Calculated properties

Calculations on the reaction Ru(EtCp)(dmpd)* → Ru(dmpd)* + (EtCp)* on Ru(10-15) (dmpd: 2,4-dimethylpentadienyl) with rev-vdW-DF2 (remark: DFT didn't follow the whole path; an earlier saddle may be higher) yield a Ru-C distance in the transition state (breaking bond) of 2.51 Å, a magnitude of the transition state's imaginary frequency (rigid slab) of 95 cm-1, a net Bader charge on the adsorbate in the transition state of -0.67 e and a zero-point correction to the forward barrier of -0.10 eV.